[r²SCAN+rVV10] tetragonal NiCoPd2Ge2 in P-4m2 (remark: doubtful: it includes the strain energy of another functional's geometry): ΔE_mix vs. P4/nmm PdNiGe and P4/nmm PdCoGe = -3.951 meV per atom